{"compound": "hexagonal MgNi2Zn3", "space_group": "P6/mmm, no. 191", "system": "cell parameters taken from MgPd2Zn3", "method": "rev-vdW-DF2", "density of states within about 0.2 eV of the Fermi energy [states/eV per atom]": 0.462, "largest single-site spin moment (m_max) [μB]": 0.000}
{"compound": "tetragonal Mg2Y3Ag", "space_group": "P4/mmm, no. 123", "system": "cell parameters taken from Mg2Sc3Ag", "method": "DFT-PBEsol", "density of states within about 0.2 eV of the Fermi energy [states/eV per atom]": 0.872, "free-carrier plasma energy averaged over all directions [eV]": 3.234, "in-plane Drude plasma frequency [eV]": 3.446, "bare c-axis plasma frequency ωp,c [eV]": 2.763, "(ρλ)_avg over directions [10⁻¹⁶ Ω m²]": 16.97, "ab-plane ρ × λ [10⁻¹⁶ Ω m²]": 14.64}
{"compound": "orthorhombic NiP", "space_group": "Cmcm, no. 63", "system": "cell parameters taken from MoP", "method": "DFT-PBEsol", "density of states within about 0.2 eV of the Fermi energy [states/eV per atom]": 0.563, "average band velocity magnitude at EF [10⁵ m/s]": 4.707}
{"compound": "rhombohedral BAl3PSb3", "space_group": "R3m, no. 160", "method": "DFT-r2SCAN", "density of states within about 0.2 eV of the Fermi energy [states/eV per atom]": 0.080}
{"compound": "TaRu2", "space_group": "P63/mmc", "method": "DFT-HSE06", "density of states within about 0.2 eV of the Fermi energy [states/eV per atom]": 0.567, "polycrystalline shear modulus in the Voigt-Reuss-Hill approximation [GPa]": 56.87, "E_VRH [GPa]": 160.1, "second-order elastic constant C11 [GPa]": 392.4, "second-order elastic constant C12 [GPa]": 356.2, "second-order elastic constant C13 [GPa]": 141.2}
{"compound": "tetragonal AgCu5", "space_group": "P4/mmm, no. 123", "system": "at p = 5 GPa", "method": "BEEF-vdW", "density of states within about 0.2 eV of the Fermi energy [states/eV per atom]": 0.301}
{"compound": "tetragonal NaAlSi", "space_group": "P4/nmm, no. 129", "method": "DFT (LDA)", "density of states within about 0.2 eV of the Fermi energy [states/eV per atom]": 0.163}
{"compound": "Cu2Ta3", "space_group": "P-3m1", "method": "DFT-r2SCAN", "density of states within about 0.2 eV of the Fermi energy [states/eV per atom]": 0.639}
{"compound": "trigonal TiNbAu", "space_group": "P-3m1, no. 164", "method": "DFT (LDA)", "density of states within about 0.2 eV of the Fermi energy [states/eV per atom]": 0.730}
{"compound": "tetragonal LuTi2Ga4", "space_group": "I4/mmm, no. 139", "method": "HSE12+SOC", "density of states within about 0.2 eV of the Fermi energy [states/eV per atom]": 0.388}
{"compound": "trigonal CaMgPd2Ga2", "space_group": "P-3m1, no. 164", "method": "WC", "density of states within about 0.2 eV of the Fermi energy [states/eV per atom]": 0.408}
{"compound": "cubic NbNi2In", "space_group": "Fm-3m, no. 225", "method": "AM05", "density of states within about 0.2 eV of the Fermi energy [states/eV per atom]": 0.656, "average band velocity magnitude at EF [10⁵ m/s]": 3.124}
{"compound": "tetragonal ScAu4Zn3", "space_group": "P4/mmm, no. 123", "system": "cell parameters taken from TiAu4Zn3", "method": "DFT-PBEsol", "density of states within about 0.2 eV of the Fermi energy [states/eV per atom]": 0.330}
{"compound": "V2Fe", "space_group": "P-3m1", "system": "on the lattice of V2Ru", "method": "optB88-vdW", "density of states within about 0.2 eV of the Fermi energy [states/eV per atom]": 0.770}
{"compound": "rhombohedral Ni4Au", "space_group": "R-3m, no. 166", "system": "at p = 2 GPa", "method": "DFT-r2SCAN", "density of states within about 0.2 eV of the Fermi energy [states/eV per atom]": 1.124, "spin polarisation of the electronic states near the Fermi level [%]": -74.21, "largest single-site spin moment (m_max) [μB]": 0.847}
{"compound": "orthorhombic V2TaSn", "space_group": "Cmcm, no. 63", "system": "-2.25% equibiaxial strain in (001)", "method": "DFT-HSE06", "density of states within about 0.2 eV of the Fermi energy [states/eV per atom]": 0.535, "strain energy per atom [meV per atom]": 14.44, "mean in-plane stress (negative in compression) [GPa]": -6.196}